First-principles data

Pd3P (Pnma) was studied in DFT (r2SCAN), where its spin polarisation of the current, negative for the minority spin equals 0.0 %, its lowest plasma frequency of any direction equals 3.61 eV, its highest plasma frequency of any direction equals 3.89 eV, its resistivity times mean free path equals 18.1 10⁻¹⁶ Ω m², its resistivity times mean free path, along the best axis equals 17.3 10⁻¹⁶ Ω m² and its resistivity times mean free path, along the worst axis equals 19.9 10⁻¹⁶ Ω m².